DFT results

## C10H15Br2Cl3O (P21)
r2SCAN+rVV10 results
mean Bader basin volume (C): 8.5 Å³
mean Bader basin volume (H): 6.0 Å³
mean Bader basin volume (O): 15.4 Å³
mean Bader basin volume (Br): 34.3 Å³
mean Bader basin volume (Cl): 30.9 Å³

## tetragonal Au2Lu2Sn (P4_2/mnm)
r2SCAN meta-GGA results
formation energy: -0.87 eV/atom